formula	case	functional	remark	initial-state oxygen 1s core-electron binding energy minus its mean value in the film without defects [eV]	defect-induced initial-state shift in the O 1s binding energy of the same atom [eV]
InGaZnO4 in the amorphous state	O atom (bonded to 1 Ga and 2 Zn; to 2 Ga and 2 Zn without the defect; 2.27 Å from the defect) at an O vacancy holding one H (charge +1; as H on metal; the missing O was bonded to 1 In, 1 Ga and 2 Zn; nearest metals Zn at 2.1 Å, Ga at 2.1 Å, In at 2.1 Å, Zn at 2.3 Å and Zn at 3.3 Å)	r2SCAN	not checked against measurements; a learned potential made the glass; without the cell's charged background, about 0.2 eV higher per unit of positive charge; with the core hole its sign may differ	-0.06	0.20